Calculated properties

DFT-r2SCAN gives a neutral gold vacancy in LaAu2Ge2 (space group I4/mmm) (25-atom cell) a mean density of states in a window of roughly ±0.4 eV centred on EF of 0.311 states/eV per atom.

DFT-r2SCAN predicts that a neutral tantalum vacancy (site 3 of 5) in ordered Ta0.875Nb0.125C (space group P2/m) (32-atom cell) has a mean density of states in a window of roughly ±0.4 eV centred on EF of 0.279 states/eV per atom.